Formula & Symmetry & Theory & Volume [Å³/atom] \\
\hline
HfSn2S4Se2 & Cm & rVV10 & 25 \\
orthorhombic CuBiTiS4 & Imma, no. 74 & r2SCAN & 21 \\